Computed values

Within GGA-PBE, Ag2PdP2O7 (C2/c) (-1% (010) biaxial strain) is found to have a d_max from O to its first coordination shell of 1.623 Å and an out-of-plane strain normal to (010) of 1.734 %.
TaNbO5 (C2/m) (at a pressure of 6 GPa) was studied in r²SCAN, where its d_max from O to its first coordination shell equals 2.157 Å and its dilatation ΔV/V equals -2.531 %.
Within GGA-PBE, ZrTi3O8 (P1) (-1% (001) biaxial strain) is found to have a d_max from O to its first coordination shell of 2.194 Å and an out-of-plane strain normal to (001) of 1.131 %.
Within GGA-PBE, LuScTa2O8 (P2) (-1.6% biaxial strain in the (001) plane) is found to have a d_max from O to its first coordination shell of 2.244 Å and an out-of-plane strain normal to (001) of 1.298 %.
Within GGA-PBE, cotunnite hafnium dioxide (at a pressure of 4.5 GPa) is found to have a d_max from O to its first coordination shell of 2.270 Å and a dilatation ΔV/V of -1.879 %.
Within GGA-PBEsol, SiGe3O8 (Immm) (at a pressure of 4.5 GPa) is found to have a d_max from O to its first coordination shell of 1.905 Å and a dilatation ΔV/V of -1.784 %.
Zn2AgBiO4 (Pmc21) was studied in GGA-PBEsol, where its d_max from O to its first coordination shell equals 2.159 Å.
In2GaAlO6 (Cm) (+1% (001) biaxial strain) was studied in GGA-PBE, where its d_max from O to its first coordination shell equals 2.230 Å and its out-of-plane strain normal to (001) equals -0.552 %.
Within GGA-PBEsol, SrCaRu2O6 (Amm2) ([010] axis strained uniaxially by -2%) is found to have a d_max from O to its first coordination shell of 2.014 Å and an average transverse strain of 0.506 %.
Nb2O5 (Pmm2) (+0.8% biaxial strain in the (010) plane) was studied in GGA-PBEsol, where its d_max from O to its first coordination shell equals 2.125 Å and its out-of-plane strain normal to (010) equals -0.505 %.
TaTiV2O8 (Cm) (-2% biaxial strain in the (001) plane) was studied in GGA-PBEsol, where its d_max from O to its first coordination shell equals 2.252 Å and its out-of-plane strain normal to (001) equals 1.748 %.
Within r²SCAN, GeSi2O6 (C222) (+3.6% (100) biaxial strain) is found to have a d_max from O to its first coordination shell of 1.741 Å and an out-of-plane strain normal to (100) of -3.506 %.
Ta2O5 (tantalum(V) oxide) (Pmm2) ([010] axis strained uniaxially by -0.8%) was studied in GGA-PBE, where its d_max from O to its first coordination shell equals 2.157 Å and its average transverse strain equals 0.154 %.
InGaO3 (Cm) (under uniaxial strain of -3.6% in the [010] direction, other dimensions fixed) was studied in GGA-PBE (remark: doubtful: the result may have an error that comes from the set-up or the analysis), where its d_max from O to its first coordination shell equals 2.179 Å.
Within GGA-PBEsol, clinoenstatite (MgSiO3) (P21/c) (+3.6% uniaxial strain along [100]) is found to have a d_max from O to its first coordination shell of 1.695 Å and an average transverse strain of -1.073 %.
LaScHf2O7 (C2) ([010] axis strained uniaxially by +0.8%) was studied in GGA-PBEsol, where its d_max from O to its first coordination shell equals 2.275 Å and its average transverse strain equals -0.152 %.
GeSi3O8 (C2) ([100] axis strained uniaxially by -1.6%) was studied in GGA-PBEsol, where its d_max from O to its first coordination shell equals 1.762 Å.
Within r²SCAN, MgZn2O3 (Imm2) (at 15 GPa) is found to have a d_max from O to its first coordination shell of 1.927 Å and a dilatation ΔV/V of -8.350 %.
artroeite (H2PbAlO2F3) (-2.4% (001) biaxial strain) was studied in GGA-PBE, where its d_max from O to its first coordination shell equals 0.985 Å and its out-of-plane strain normal to (001) equals 1.706 %.
Within GGA-PBEsol, HInO2 (Pmn21) ([001] axis strained uniaxially by -3%) is found to have a d_max from O to its first coordination shell of 1.395 Å and an average transverse strain of 0.982 %.
MgZn3O4 (Amm2) was studied in GGA-PBE, where its d_max from O to its first coordination shell equals 2.049 Å.
In2V2O3S3 (C2) (+0.8% (001) biaxial strain) was studied in GGA-PBE, where its d_max from O to its first coordination shell equals 2.146 Å and its out-of-plane strain normal to (001) equals -0.660 %.
Al2Ge4O11 (P-1) ([010] axis strained uniaxially by -0.5%) was studied in r²SCAN+D3(BJ), where its d_max from O to its first coordination shell equals 1.939 Å and its average transverse strain equals 0.156 %.
Within GGA-PBE, SrAl6HfO12 (C2) (-0.75% (001) biaxial strain) is found to have a d_max from O to its first coordination shell of 1.839 Å and an out-of-plane strain normal to (001) of 0.180 %.